Calculations on the reaction Cu(acac)2* → Cu(CH3C(O)CHC(CH2)O)(acac)* + H* on Al-terminated θ-CuAl2(001) precovered with 3.8 CH3 per nm² (1.83 nm² cell, acac: acetylacetonate) with r²SCAN+rVV10//rev-vdW-DF2 (remark: the same calculation in rev-vdW-DF2 missed its lab check on clean surfaces' barriers; the surface itself rearranges; the search may have missed a lower arrangement of the layer; the clean surface's value is doubtful) yield a transition-state energy relative to that on the clean surface, both referenced to the gas phase of -0.52 eV.
Calculations on the reaction H2O* + Cl* → HCl* + OH* on Rh(111) precovered with 6.0 Cl per nm² (1.01 nm² cell) with rev-vdW-DF2 (remark: this method missed its lab check on clean surfaces' barriers; the barrier may be too high, as the path starts above the reactants' lowest state; the clean surface's value is doubtful) yield a transition-state energy relative to that on the clean surface, both referenced to the gas phase of 0.42 eV.
Calculations on O–H bond scission in adsorbed OH on Ru(101̄5) with an O precoverage of 8.9 × 10^14 cm⁻² (lateral cell area: 1.35 nm²) with RPBE//rev-vdW-DF2 (remark: the barrier may be too high, as the path starts above the reactants' lowest state; the layer rearranges into a higher form than its reference, and a lower one may exist; the search may have missed a lower arrangement of the layer) yield a transition-state energy relative to that on the clean surface, both referenced to the gas phase of 1.26 eV.
With RPBE//rev-vdW-DF2, we obtain for the reaction CO* → C* + O* on Si-terminated C54-TiSi2(111) precovered with 13.2 Si per nm² (1.36 nm² cell) (remark: the surface itself rearranges; the search may have missed a lower arrangement of the layer; the clean surface's value is doubtful) a transition-state energy relative to that on the clean surface, both referenced to the gas phase of -0.14 eV.
Calculations on the splitting of surface-bound SiH₂Cl₂ into surface-bound SiH₂Cl and Cl on the Ni/Si-terminated (111) face of NiSi already carrying 2.6 adsorbed silicon atoms per square nanometer (lateral cell area: 1.16 nm²) with RPBE//rev-vdW-DF2 (remark: the clean surface's value is doubtful) yield a transition-state energy relative to that on the clean surface, both referenced to the gas phase of 0.47 eV.
With r²SCAN+rVV10//rev-vdW-DF2, we obtain for the reaction Al(CH3)3* → Al(CH3)2* + CH3* on Al/Ni-terminated NiAl(110) precovered with 3.7 (Cp) per nm² (lateral cell area: 1.64 nm²) (remark: the same calculation in rev-vdW-DF2 missed its lab check on clean surfaces' barriers; the barrier may be too high, as the path starts above the reactants' lowest state; the saddle has no imaginary mode on a rigid slab; the saddle is mainly another motion than the bond's breaking; it binds differently on the clean surface; the clean surface's cell may differ in width) a transition-state energy relative to that on the clean surface, both referenced to the gas phase of 1.59 eV.
With RPBE//rev-vdW-DF2, we obtain for the reaction Ir(MeCp)(chd)* + O* → Ir(cyclo[CH2CHCHCHCHCH])(MeCp)* + OH* on Ir(111) precovered with 5.0 O per nm² (1.61 nm² cell, chd: 1,3-cyclohexadiene) (remark: the clean surface's cell may differ in width) a transition-state energy relative to that on the clean surface, both referenced to the gas phase of 0.13 eV.
With RPBE//rev-vdW-DF2, we obtain for the reaction NH3* → NH2* + H* on Mo(110) precovered with 1.7 PhEt per nm² (1.75 nm² cell, PhEt: ethylbenzene) (remark: the search may have missed a lower arrangement of the layer; the clean surface's cell may differ in width) a transition-state energy relative to that on the clean surface, both referenced to the gas phase of 0.24 eV.
Calculations on the reaction H2* → 2 H* on Si-terminated CoSi2(111) precovered with 8.1 Cl per nm² (lateral cell area: 1.12 nm²) with rev-vdW-DF2 (remark: this method missed its lab check on clean surfaces' barriers; the surface itself rearranges; the clean surface was searched harder than the layer; DFT didn't follow the whole path; the clean surface's value is doubtful) yield a transition-state energy relative to that on the clean surface, both referenced to the gas phase of 0.49 eV.
Calculations on the reaction AlH(CH3)2* → Al(CH3)2* + H* on Al/Sc-terminated Al3Sc(111) precovered with 16.4 Al per nm² (1.16 nm² cell) with optB88-vdW//rev-vdW-DF2 (remark: the same calculation in rev-vdW-DF2 missed its lab check on clean surfaces' barriers; the barrier may be too high, as the path starts above the reactants' lowest state; counts from the reactant's rearranged layer; the clean surface was searched harder than the layer) yield a transition-state energy relative to that on the clean surface, both referenced to the gas phase of 0.45 eV.
Calculations on the reaction SiH3Cl* → SiH2Cl* + H* on Si-terminated tetragonal MoSi2(112) precovered with 12.1 O per nm² (1.24 nm² cell) with rev-vdW-DF2 (remark: this method missed its lab check on clean surfaces' barriers; the layer has a lower arrangement that the search missed; the surface itself rearranges; may include a further rebuilding of the surface; it binds differently on the clean surface) yield a transition-state energy relative to that on the clean surface, both referenced to the gas phase of 0.87 eV.
Calculations on the reaction Co(tmeda)Cl* → CoCl* + tmeda* on Co/Si-terminated CoSi(100) precovered with 15.4 Si per nm² (1.56 nm² cell, tmeda: tetramethylethylenediamine) with rev-vdW-DF2 (remark: this method missed its lab check on clean surfaces' barriers; the saddle has no imaginary mode on a rigid slab; the surface itself rearranges; the layer is metastable; a lower path, on which other bonds change too, may exist; DFT didn't follow the whole path; the saddle is mainly another motion than the bond's breaking; it binds differently on the clean surface; the clean surface's cell may differ in width) yield a transition-state energy relative to that on the clean surface, both referenced to the gas phase of 0.59 eV.
Calculations on the reaction Ti(CH3)2Cp2* → Ti(cyclo[CCHCHCHCH])(CH3)2(Cp)* + H* on Al-terminated Al3Ti(110) precovered with 2.7 CH3CH(CH2)CH3 per nm² (1.87 nm² cell) with RPBE//rev-vdW-DF2 (remark: the barrier may be too high, as the path starts above the reactants' lowest state; the clean surface's value is doubtful) yield a transition-state energy relative to that on the clean surface, both referenced to the gas phase of 1.25 eV.